Simulation summary

compound, space group, case, method, remark, result, observed
"Si-O bond cleavage in SiF-O by aqueous HF, at a vertex of the Si₆O₉ prism on the lateral edge between its two triangles, other vertices bearing H (SiO₂ cluster model)", -, "3 further explicit waters, etchant at 1 mol/L, associative path", ωB97M-V/C-PCM//B3LYP-D4, this method missed its lab check, "G_rel of the reactant complex (RC) at 25 °C, with the infinitely separated reactants set to zero 30.6 kJ mol⁻¹; G(TS1) − G(separated reactants) for Si–F bond formation with H transfer at 25 °C 51.2 kJ mol⁻¹; G_rel of the 1st intermediate (adduct, T = 25 °C, referenced to separated reactants) 43.5 kJ mol⁻¹; Gibbs free energy of TS2 (Si–O bond formation) relative to the separated reactants at 25 °C 66.5 kJ mol⁻¹; ΔG(IM2) relative to isolated reactants (adduct, T = 25 °C) 63.6 kJ mol⁻¹; ΔG(separated reactants → adduct IM3) at 25 °C 47.3 kJ mol⁻¹", -
gas-phase reaction ReCp(CO)2(PF3) → ReCp(CO)2 + PF3, -, -, a collision-limit estimate on CCSD(T)//PBE0-D3(BJ), not checked against measurements, "log10(k∞,max/s⁻¹) at 400 °C -2.9", -
the reaction Ni(tmeda)(C2H5)Cl* + H* → Ni(tmeda)Cl* + C2H6* on Al-terminated NiAl(100), -, tmeda: tetramethylethylenediamine, rev-vdW-DF2, this method puts whole depositions too far uphill; a bond is so stretched that an adsorbate may be little more than its pieces; a pose with a barely broken bond is lower, ΔE of reaction with adsorbates at infinite separation -1.98 eV, -
vapor-phase oxidative addition (OA) step MoI₄ + HI → MoHI₅, -, -, ωB97M-V on a saddle from the learned potential OrbMol-v2, not checked against measurements; DFT didn't confirm this saddle, electronic energy of the singlet transition state relative to the separated reactants 121.9 kJ mol⁻¹, -
gas-phase abstraction from VOCl₃ by SiCl₃ to form VOCl₂ and SiCl₄, -, -, PBE0-D3(BJ)//ωB97X-D3(BJ), the same calculation in ωB97M-V missed its lab check on transition metals' reaction enthalpies, ΔH_rxn at 298 K -138.0 kJ mol⁻¹, -
hafnium diboride, P6/mmm, "Clᵢ center, under 1 bar each of HCl and H2, if no compound forms", RPBE on rescaled r²SCAN geometries, not checked against measurements, log10 of the equilibrium concentration of dissolved Cl in atoms per host atom at 100 °C -182.3; log10 of the equilibrium concentration of dissolved Cl in atoms per host atom at 400 °C -103.6; log10 of the equilibrium concentration of dissolved Cl in atoms per host atom at 800 °C -66.9, -
bulk LaCl3, P63/m, etch reaction LaCl3(s) + 2 HI(g) → LaClI2(g) + 2 HCl(g), RPBE//r²SCAN+rVV10, only r2SCAN+rVV10 has a lab check's verdict, overall reaction energy per atom removed 1.59 eV, -
Pd₂Al₃, P3̄m1, "free-standing [101̄0] nanowire (d = 0.74 nm), 20 atoms per repeat, as Al12Pd8", RPBE on rescaled r²SCAN geometries, partly reconstructed from the ideal cut; a lower structure may have been missed, "g(EF), electronic density of states per atom at the Fermi level 0.581 states/(eV atom)", -
"V_Al near the Al₀.₅Ga₀.₅N/GaN(0001) interface, with the Al₀.₅Ga₀.₅N pseudomorphic", -, "6.0 Å into the Al0.5Ga0.5N from interface 2, the N face, (000-1), of GaN against Al0.5Ga0.5N, at a site bonded to 4 N, Fermi level at the VBM of GaN, against fcc Al", HSE06 hybrid DFT, one site in one model; a hybrid's energy for a metal is a doubtful reference; not checked against measurements, formation energy (q = 0) 9.68 eV; formation energy (q = -1) 10.88 eV; formation energy (q = -2) 12.51 eV; formation energy (q = -3) 14.41 eV, -
(505̄3) twin interface in WC-type TaN, -, -, LAK + Landauer transport, "the same calculation in r2SCAN missed its lab check on pure metals' clean boundaries; a lower structure may exist; sensitive to the cell, as the crystal has few channels", "ASR (area-specific resistance) 116 fΩ m²; ⟨R⟩, average electron reflection probability 75.8 %; Landauer conductance per unit area 0.006550 ×10¹⁵ S/m²", -
OsAl, Pm3̄m, "tin diffusing by the vacancy mechanism, on Os's site, paired with a vacancy of Os, rich limits set by the pure elements or spontaneous vacancies, ignoring other compounds", r2SCAN meta-GGA, this method missed its lab check; an upper bound; diffusion in real samples may be far faster, diffusion activation energy at the equilibrium vacancy concentration under Os-rich conditions 4.32 eV; diffusion activation energy at the equilibrium vacancy concentration under Al-rich conditions 3.43 eV, -
first intermediate in the aqueous cleavage of the Si-O bond of SiF3-OGa(OH)2(H2O) (a cluster model of a silicate of Ga) by H3PO4, -, "3 further explicit waters, etchant at 1 mol/L, associative path; at this point: adduct", B3LYP-D4/C-PCM, -, Si–O(leaving group) distance 1.626 Å, -
bare rhodium (111) substrate, -, "band of the C-C stretch of CH bonded to two C and Co (the lower in wavenumber of 2 such; one mode per cell) at the reacting site after the step CoCp(CO)2 → Co(C5H5)(CO)* + CO*, 1.0 nm² cell", rev-vdW-DF2, not checked against measurements; the product may have lower forms, IR band intensity per simulation cell (electric field along the surface normal) 0.5 km/mol, -
wurtzite aluminum nitride, P6₃mc, "C(N)-Mg(Al) complex, charge 0, spin 1, about Cs symmetry, nucleus: N with 4 Al at 1.88 to 1.90 Å, 2.97 Å from the atom with the most spin, mean of 2 alike", HSE06 hybrid DFT, the ground state is unsure, ¹⁴N isotropic hyperfine coupling constant 3.37 MHz; ¹⁴N anisotropic hyperfine constant b (A∥ = a + 2b) 1.83 MHz; Voronoi spin population of the atom 0.063 electrons; Ns↑ − Ns↓ in the atom's PAW sphere 0.003 electrons; p-orbital spin population in the atom's PAW sphere 0.045 electrons, -
silicon carbide, F4̄3m, under a constant hydrostatic pressure of 4 GPa, RPBE, -, a-axis length 4.371 Å, "SiC (3C, F-43m) at ambient pressure: a = 4.36 Å (300 K)"
"short-circuited Pt/o-Hf₀.₅Zr₀.₅O₂/Pt heterostructure (polar Pca2_1 phase, all layers (111)-oriented)", -, "6 cation planes thick, ordered alloy, fcc Pt strained to fit the film, abrupt single-domain model, polarization counted from cubic fluorite, with 1/2 O removed for each outermost cation at its top interface, at the top electrode", RPBE on r²SCAN+rVV10 geometries, the same calculation in r2SCAN+rVV10 missed its lab check; an electrode reconstructed; includes any change in the interface's bonding, electron barrier change ΔΦn upon polarization switching (away from the electrode minus toward it) -0.07 eV, -
tungsten trioxide, P2₁/c, Mnᵢ center, HSE06 hybrid DFT, -, "nearest-neighbour distance dNN of Mn (neighbour: O), charge +7 1.85 Å; nearest-neighbour distance dNN of Mn (neighbour: O), charge +4 1.86 Å; nearest-neighbour distance dNN of Mn (neighbour: O), charge +3 1.91 Å; nearest-neighbour distance dNN of Mn (neighbour: O), charge +2 2.13 Å; nearest-neighbour distance dNN of Mn (neighbour: O), charge +1 2.09 Å", -
amorphous ternary oxide containing gallium and zinc in a mole ratio of 1 to 2, -, "Ga atom (bonded to 4 O at 1.81 to 1.90 Å), defect-free, quenched sample 7", LAK on r²SCAN geometries, such values missed their lab check; a learned potential made the glass, ⁷¹Ga C_Q -17.4 MHz, -
(110) face of GaAs with no preadsorbed species, -, "etch step (*As)2(*AsH)GaBr → the surface without it + GaBr(g) (GaBr leaving; once the site has reacted with 1 HBr), 1.35 nm² cell", r²SCAN+rVV10, -, ΔZPE (separated products minus reactants) -0.06 eV, -
tantalum trialuminide, I4/mmm, "Oᵢ-Va(Al) complex, vacancy on the 4d Al site, D022 structure", r2SCAN meta-GGA, -, relaxation volume V_rel calculated with a supercell of 256 lattice sites 3.9 Å3; d_min(defect–Al) 1.89 Å; O defect to vacant-site-center distance 2.05 Å; Bader charge of the O defect atom -1.86 e, -
the transition state of the gas-phase ligand exchange MoO2Br2 + TiCl4 → MoO2BrCl + TiBrCl3, -, "singlet path, step 2 of 2", ωB97X-D3(BJ), -, r_Ti–Br (bond formed during the reaction) 2.37 Å; Ti–Br Mayer BO (bond made in the reaction) 0.97, -
bare (100)-oriented MgO surface, -, "one impact of a neutral 25 eV H atom, incident along the normal, aimed at a point 0.1 Å from the highest Mg atom, on a line that passes 0.10 Å from Mg at the top and 0.09 Å from O 2.1 Å below the top, slab at 0 K", r²SCAN molecular dynamics, "not checked against measurements; the pseudopotentials make the closest collision's repulsion too high; one trajectory, not a mean", number of broken bonds remaining in the slab 0.00, -
amorphous InGaZnO_x (In/Ga/Zn molar ratio 5/1/3), -, "O atom (bonded to 2 In and 2 Zn; 3.56 Å from the defect) at interstitial H (charge -1; as a hydroxyl; nearest metals Zn at 2.4 Å, Zn at 2.5 Å, In at 2.7 Å, In at 3.0 Å and Zn at 3.1 Å)", r2SCAN meta-GGA, "not checked against measurements; a learned potential made the glass; it may ionize in a larger cell; metals trap two of the electrons, and in HSE06 such forms are almost never as stable as charge +1; without the cell's charged background, about 0.2 eV higher per unit of positive charge; with the core hole its sign may differ", initial-state O 1s core-level shift (CLS) from the mean O binding energy in the defect-free film -0.01 eV; change in the atom's initial-state O 1s binding energy on introducing the defect -0.29 eV, -
zinc sulfide, F4̄3m, "substitutional Ag on the Zn site at the (111) intrinsic stacking fault, charge -1", r2SCAN meta-GGA, -, Bader charge on Ag at the site closest to the fault plane 0.40 e; nearest-neighbour distance of Ag at the site closest to the fault plane 2.478 Å; Bader charge of Ag far from the fault 0.40 e; nearest-neighbor distance of Ag far from the fault 2.49 Å, -